| Compound | Space group | Case | Theory | Remark | Result | experiment |
|---|---|---|---|---|---|---|
| TaSn2S6 | R-3, no. 148 | - | rVV10 | - | density of states within about 0.2 eV of the Fermi level 0.256 states/eV per atom | - |
| La2Sb | I4/mmm, no. 139 | +1.2% biaxial strain in the (001) plane | r2SCAN meta-GGA | - | density of states within about 0.2 eV of the Fermi level 1.274 states/eV per atom; energy relative to the unstrained cell 2.927 meV/atom; mean in-plane stress, positive in tension 1.171 GPa | - |
| Hf4RuRh | P4/mmm | - | DFT-LDA | - | density of states within about 0.2 eV of the Fermi level 0.776 states/eV per atom | - |
| Ca2Pd6Ga | C2/m, no. 12 | - | r²SCAN+rVV10 | - | density of states within about 0.2 eV of the Fermi level 0.330 states/eV per atom | - |
| Zr2WTi2C5 | R3m | -1% uniaxial strain along [0001] | r2SCAN meta-GGA | - | density of states within about 0.2 eV of the Fermi level 0.230 states/eV per atom; energy relative to the unstrained cell 1.627 meV/atom; uniaxial stress, positive in tension -4.449 GPa | - |
| Ta2Si | I4/mcm | +2.4% uniaxial strain along [110], other dimensions held | rev-vdW-DF2 | - | density of states within about 0.2 eV of the Fermi level 0.559 states/eV per atom | - |
| Ni3CuAl6 | P3m1, no. 156 | +2.25% shear strain between [1-100] and [0001] | r2SCAN meta-GGA | - | density of states within about 0.2 eV of the Fermi level 0.223 states/eV per atom; energy relative to the unstrained cell 2.088 meV/atom; shear stress 2.171 GPa | - |
| AlScPt2Ga2 | P-3m1, no. 164 | - | SCAN | - | density of states within about 0.2 eV of the Fermi level 0.375 states/eV per atom | - |
| Ir2NiSn | P4/mmm, no. 123 | - | HISS | - | density of states within about 0.2 eV of the Fermi level 0.385 states/eV per atom; mean Fermi velocity 4.668 10⁵ m/s | - |
| Mn2HgGa | P4/mmm, no. 123 | - | r2SCAN meta-GGA | - | density of states within about 0.2 eV of the Fermi level 0.421 states/eV per atom; mean Fermi velocity 5.984 10⁵ m/s; spin polarisation near the Fermi level -27.39 %; largest spin moment on one atom 3.906 μB | - |
| RuSn2 | Fm-3m, no. 225 | - | r2SCAN meta-GGA | - | density of states within about 0.2 eV of the Fermi level 0.809 states/eV per atom; mean Fermi velocity 5.483 10⁵ m/s; shear modulus (Hill average) 27.91 GPa; Young's modulus (Hill average) 77.59 GPa; elastic constant C11 157.8 GPa; elastic constant C12 97.00 GPa | - |
| La2CrCu3P4 | P-4m2, no. 115 | on the lattice of La2CrIr3P4 | LDA+SOC | doubtful | density of states within about 0.2 eV of the Fermi level 0.551 states/eV per atom | - |
| CsCl-type PuSb | - | - | DFT (PBEsol) | - | density of states within about 0.2 eV of the Fermi level 3.957 states/eV per atom; mean Fermi velocity 0.962 10⁵ m/s; spin polarisation near the Fermi level 74.26 %; largest spin moment on one atom 5.095 μB | PuSb (Fm-3m): ordered moment 0.63 μB (for Pu) |
| VCu2Ge | I4/mmm | +1% uniaxial strain along [110] | DFT (PBEsol) | - | density of states within about 0.2 eV of the Fermi level 0.839 states/eV per atom; mean Fermi velocity 3.300 10⁵ m/s; energy relative to the unstrained cell 0.884 meV/atom; uniaxial stress, positive in tension 2.391 GPa | - |
| IrRhPb4 | P4/mmm, no. 123 | - | r2SCAN meta-GGA | - | density of states within about 0.2 eV of the Fermi level 0.428 states/eV per atom | - |
| Ba2Cu2PSbF2 | P4mm, no. 99 | on the lattice of Ba2Cu2AsSbF2 | OFR2 | - | density of states within about 0.2 eV of the Fermi level 0.358 states/eV per atom | - |
| Mg2RhAl3 | R-3m, no. 166 | at 10 GPa | SCAN+rVV10 | - | density of states within about 0.2 eV of the Fermi level 0.276 states/eV per atom | - |
| Pd6Se | R-3m, no. 166 | - | DFT (PBEsol) | doubtful: the average over energy may be far from the value at the Fermi level itself, and can even change the other way | density of states within about 0.2 eV of the Fermi level 0.782 states/eV per atom | - |
| TiFe2Cd | P4/mmm, no. 123 | - | r2SCAN meta-GGA | doubtful: it relaxed to a cell whose proportions differ from the given one's by over 8% | density of states within about 0.2 eV of the Fermi level 0.667 states/eV per atom; mean Fermi velocity 3.292 10⁵ m/s; spin polarisation near the Fermi level -31.03 %; shear modulus (Hill average) 43.75 GPa; Young's modulus (Hill average) 115.9 GPa; elastic constant C11 216.9 GPa | - |
| Pb3Ge3Si2 | R3m, no. 160 | - | EV93 | - | density of states within about 0.2 eV of the Fermi level 0.265 states/eV per atom | - |
| Hf6C | P-31m, no. 162 | - | HSE06 hybrid DFT | - | density of states within about 0.2 eV of the Fermi level 0.384 states/eV per atom | - |
| MoRh | P4/mmm, no. 123 | - | LAK | - | density of states within about 0.2 eV of the Fermi level 0.477 states/eV per atom; mean Fermi velocity 7.727 10⁵ m/s | - |
| Ag4Mg5Tl | P4/mmm | +4.5% biaxial strain in the (001) plane, other dimensions held | DFT-LDA | - | density of states within about 0.2 eV of the Fermi level 0.316 states/eV per atom | - |
| MnPtPd2 | P4/mmm | - | PBEsol+SOC | - | density of states within about 0.2 eV of the Fermi level 0.982 states/eV per atom; largest spin moment on one atom 3.690 μB; largest orbital moment on one atom, in size 0.043 μB | - |
| TaNbCo2Al4 | P-4m2, no. 115 | - | r2SCAN meta-GGA | - | density of states within about 0.2 eV of the Fermi level 0.496 states/eV per atom | - |
| Cu4Fe3Ni | P-4m2 | - | DFT (PBEsol) | doubtful | density of states within about 0.2 eV of the Fermi level 0.691 states/eV per atom; spin polarisation near the Fermi level -46.39 %; largest spin moment on one atom 2.662 μB | - |
| Ta3Cr2Rh | P4/mmm, no. 123 | - | r2SCAN meta-GGA | - | density of states within about 0.2 eV of the Fermi level 0.617 states/eV per atom | - |
| W2Hf3C5 | R-3m, no. 166 | on the lattice of W2Ti3C5 | DFT (PBEsol) | - | density of states within about 0.2 eV of the Fermi level 0.283 states/eV per atom | - |
| Sc3AsSeS | Imm2, no. 44 | -0.5% biaxial strain in the (001) plane | r2SCAN meta-GGA | - | density of states within about 0.2 eV of the Fermi level 0.448 states/eV per atom; energy relative to the unstrained cell 0.557 meV/atom; mean in-plane stress, positive in tension -0.968 GPa | - |
| V4Re3 | R-3m | - | AM05 | - | density of states within about 0.2 eV of the Fermi level 0.477 states/eV per atom | - |
| MgTiAg4 | Cmmm, no. 65 | -1.5% uniaxial strain along [100] | vdW-DF-cx | - | density of states within about 0.2 eV of the Fermi level 0.480 states/eV per atom | - |
| Rh4Co2In2BC | I4/mmm, no. 139 | - | WC | - | density of states within about 0.2 eV of the Fermi level 0.569 states/eV per atom; spin polarisation near the Fermi level -48.28 %; largest spin moment on one atom 0.466 μB | - |